Calculations on BNB* → BN* + B* on Mo(321) with r2SCAN+rVV10//rev-vdW-DF2 (remark: the same calculation in rev-vdW-DF2 missed its lab check; a lower path, on which other bonds change too, may exist) yield a forward activation barrier from the adsorbed reactant of 0.56 eV. Calculations on loss of one Cl atom from adsorbed SiClF$_{3}$ to the surface, forming SiF$_{3}$* and Cl*, on Si-terminated NbSi$_{2}$(10$\bar{1}$2) with optB88-vdW//rev-vdW-DF2 (remark: the same calculation in rev-vdW-DF2 missed its lab check) yield a forward activation barrier from the adsorbed reactant of 0.49 eV and an E$_{TS}$ − E(gas-phase reactant) of 0.13 eV. Calculations on CHNH(a) → CH(a) + NH(a), CoAl(110), Al/Co termination with r2SCAN+rVV10//rev-vdW-DF2 (remark: the same calculation in rev-vdW-DF2 missed its lab check; the slab's lower magnetic state isn't used) yield a forward activation barrier from the adsorbed reactant of 0.92 eV. With r2SCAN+rVV10//rev-vdW-DF2, we obtain for the decomposition of surface-bound CCHCHCO to surface-bound CCHCHC and O on Rh(111) already carrying 6.0 O adatoms per nm² (surface cell area 1.01 nm²) (remark: the same calculation in rev-vdW-DF2 missed its lab check on clean surfaces' barriers; the layer rearranges into a higher form than its reference, and a lower one may exist; the slab's lower magnetic state isn't used) a forward activation barrier from the adsorbed reactant of 1.96 eV, an activation barrier for the back reaction starting from separately adsorbed products of 1.75 eV and a transition-state destabilization relative to the clean surface, both energies referenced to the gas (positive = less stable) of 1.18 eV. Calculations on the surface dissociation step SiClI* + * → SiCl* + I* on Ni/Si-terminated NiSi(111) with r2SCAN+rVV10//rev-vdW-DF2 (remark: the same calculation in rev-vdW-DF2 missed its lab check; the surface itself rearranges; a bond is so stretched that an adsorbate may be little more than its pieces; the saddle has no imaginary mode on a rigid slab; the barrier may be too low, as DFT didn't follow the whole path) yield a forward activation barrier from the adsorbed reactant of 0.01 eV. Calculations on RuCl₂(CO)₃(ads) → RuCl₂(CO)₂(ads) + CO(ads) on Ru(0001) with rev-vdW-DF2 (remark: this method missed its lab check; it probably has a faster way to split; further bonds break past the saddle) yield a forward activation barrier from the adsorbed reactant of 0.20 eV and an E$_{TS}$ − E(gas-phase reactant) of -4.63 eV. Calculations on loss of one H atom from adsorbed CH$_{3}$CHCH$_{3}$ to the surface, forming CH$_{3}$CCH$_{3}$* and H*, on Si-terminated NiSi$_{2}$(111) with RPBE//rev-vdW-DF2 yield a forward activation barrier from the adsorbed reactant of 1.97 eV. Calculations on OH* → H* + O* on hexagonal MoSi$_{2}$(10$\bar{1}$1) (Si-terminated) with optB88-vdW//rev-vdW-DF2 (remark: the same calculation in rev-vdW-DF2 missed its lab check) yield a forward activation barrier from the adsorbed reactant of 0.89 eV. Calculations on the elementary step SiHBr$_{2}$* + * → SiHBr* + Br* on C54-TiSi$_{2}$(111) with Si termination with r2SCAN+rVV10//rev-vdW-DF2 (remark: the same calculation in rev-vdW-DF2 missed its lab check; the saddle has no imaginary mode on a rigid slab) yield a forward activation barrier from the adsorbed reactant of 0.08 eV. Calculations on CH$_{3}$F* → CH$_{3}$* + F* on Ir(111) with r2SCAN+rVV10//rev-vdW-DF2 (remark: the same calculation in rev-vdW-DF2 missed its lab check; only an estimate, as no saddle converged) yield a forward activation barrier from the adsorbed reactant of 0.88 eV and an E$_{TS}$ − E(gas-phase reactant) of 0.54 eV. With RPBE//rev-vdW-DF2, we obtain for the elementary step MoO(OH)Cl$_{2}$* → MoO$_{2}$Cl$_{2}$* + H* on β-Mo$_{2}$N(001) (Mo/N termination) a forward activation barrier from the adsorbed reactant of 1.05 eV. Calculations on the reaction C2H5* → CH3CH* + H* on W(110) with r2SCAN+rVV10//rev-vdW-DF2 (remark: the same calculation in rev-vdW-DF2 missed its lab check) yield a forward activation barrier from the adsorbed reactant of 0.46 eV. With r2SCAN+rVV10//rev-vdW-DF2, we obtain for the reaction CCCC* → 2 C2* on Si-terminated MnP-type RhSi(011) (axes b < a < c) (remark: the same calculation in rev-vdW-DF2 missed its lab check) a forward activation barrier from the adsorbed reactant of 2.24 eV. Calculations on CH$_{3}$CH(CH$_{3}$)NCCH$_{3}$(ads) → CH$_{3}$C(CH$_{3}$)NCCH$_{3}$(ads) + H(ads) on Al-terminated θ-phase CuAl$_{2}$(001) with RPBE//rev-vdW-DF2 yield a forward activation barrier from the adsorbed reactant of 0.93 eV. With r2SCAN+rVV10//rev-vdW-DF2, we obtain for the reaction SiCl2I2* → SiCl2I* + I* on Si-terminated CoSi2(111) (remark: the same calculation in rev-vdW-DF2 missed its lab check) a forward activation barrier from the adsorbed reactant of 0.36 eV and an E$_{TS}$ − E(gas-phase reactant) of -0.23 eV. With RPBE//rev-vdW-DF2, we obtain for Al(CH$_{3}$CH(CH$_{2}$)CH$_{3}$)2Cl → Al(CH$_{3}$CH(CH$_{2}$)CH$_{3}$)2 + Cl (all species adsorbed, Al$_{3}$Ti(110), Al termination) a forward activation barrier from the adsorbed reactant of 0.34 eV and an E$_{TS}$ − E(gas-phase reactant) of 0.36 eV.